Crystal; Symmetry; System; Method; Remark; Result
Fe₆Co; #148; -; PBEsol; -; volume 10.9 A^3/atom
MgNi₅P₂(0 1 0); #71; film thickness 6.4 Å; r2SCAN; -; "mean NN distance 2.215 Å; film thickness (nucleus to nucleus) 5.237 Å; min. internuclear distance 2.128 Å"
Nb2TiVS5O3; Cm; -; MS0; -; "electronic DOS in a window of about ±0.4 eV centered on the Fermi energy 0.179 states/eV per atom; spin polarization near the Fermi level 22.92 %; maximum local spin moment 1.766 μ_B"
ordered InAs₀.₄Sb₀.₆; #12; -; PBEsol; -; electronic DOS in a window of about ±0.4 eV centered on the Fermi energy 0.496 states/eV per atom
Ba₃Au₂Ge₄; #12; -; r2SCAN; -; "a 12.57 Å; lattice constant b 4.444 Å; cell parameter along the c axis 9.135 Å; mass density 7.164 g cm⁻³; mean NN distance 2.873 Å; angle between the a and c axes of the conventional cell 95.11 °"
LaAuSi; P63/mmc; neutral La interstitial, 24-atom cell; r²SCAN+SOC; -; electronic DOS in a window of about ±0.4 eV centered on the Fermi energy 0.446 states/eV per atom
BaCoAuP; P4/nmm; -; SevenNet-l3i5 (machine-learned potential); -; volume 21.8 A^3/atom
alpha-tantalum hemicarbide; -; gallium dopant on a tantalum site (Ga_Ta), 1 in every 18 substituted; HSE06; -; ΔE_sub 3.01 eV
Mg₂RhAl₄Ge₂; #12; -; PBEsol; -; "a 5.737 Å; lattice constant b 5.730 Å; cell parameter along the c axis 10.14 Å"
Zr₃TiSeTe₇; #156; neutral titanium antisite on the tellurium site (Ti_Te) (site 2 of 7), pure-element reservoirs, 36-atom supercell; HSE06+D3(BJ); doubtful: it includes the strain energy of another functional's geometry; defect formation enthalpy ΔH_f 4.39 eV
NiAgCu₃(112̄0); #160; film thickness 3.9 Å; PBEsol; -; workfunction 4.49 eV
InAl₄As₃Sb₂; #44; -; HSE06; -; computed energy gap 1.61 eV